Computed values

| compound | symmetry | theory | computed smallest valence-to-conduction band gap at the same k-point [eV] |
|---|---|---|---|
| BN4SbSi | R3, rhombohedral | hybrid DFT (HSE06) | 4.281 |
| lithium gallium hydride (LiGaH) | R-3m, rhombohedral | DFT (PBEsol) | 0.407 |
| tetragonal LiYO2 | I41/amd | hybrid DFT (HSE06) | 5.893 |
| Ge2Si3Sn | P3m1, trigonal | hybrid DFT (HSE06) | 0.606 |